{"compound": "H_i defect in amorphous In-Ga-Zn oxide, cation ratio In:Ga:Zn = 1:1:2", "system": "162-atom sample no. 2", "method": "HSE06 + transition-state theory with r2SCAN prefactors", "remark": "a learned potential made the glass; the activation energy is too high, to judge by measurements", "activation energy Ea for diffusion of the defect with charge +1 between 100 and 400 °C [eV]": 1.02, "base-10 logarithm of the diffusivity prefactor D0 in cm²/s in the +1 charge state, 100–400 °C": -2.8}
{"compound": "H_i in low-density a-InGaZnO4 (ρ = 5.53 g/cm³)", "system": "168-atom sample no. 2", "method": "HSE06 (relaxed in HSE06) + transition-state theory with r2SCAN prefactors", "remark": "a learned potential made the glass; the activation energy is too high, to judge by measurements", "activation energy Ea for diffusion of the defect with charge +1 between 100 and 400 °C [eV]": 1.35, "base-10 logarithm of the diffusivity prefactor D0 in cm²/s in the +1 charge state, 100–400 °C": -1.2}
{"compound": "H_i defect in amorphous In-Ga-Zn oxide, cation ratio In:Ga:Zn = 1:3:2", "system": "168-atom sample no. 2", "method": "DD-PBE0 + transition-state theory with r2SCAN prefactors", "remark": "a learned potential made the glass; the activation energy is too high, to judge by measurements", "activation energy Ea for diffusion of the defect with charge +1 between 100 and 400 °C [eV]": 1.38, "base-10 logarithm of the diffusivity prefactor D0 in cm²/s in the +1 charge state, 100–400 °C": -0.7}
{"compound": "H interstitial in amorphous In-Zn-O (In:Zn = 1:1)", "system": "162-atom sample no. 3", "method": "DD-PBE0 + transition-state theory with r2SCAN prefactors", "remark": "a learned potential made the glass; the activation energy is too high, to judge by measurements", "activation energy Ea for diffusion of the defect with charge +1 between 100 and 400 °C [eV]": 1.04, "base-10 logarithm of the diffusivity prefactor D0 in cm²/s in the +1 charge state, 100–400 °C": -1.4}